Computed values

Crystal, Space group, Functional, Remark, Energy of mixing from GeSi3O8 and GeSn3O8 in the P3 structure [meV/atom]
ordered Ge₀.₂₅Sn₀.₂₅Si₀.₅O₂, #143, PBE+D3, doubtful: it includes the strain energy of another functional's geometry, 2.971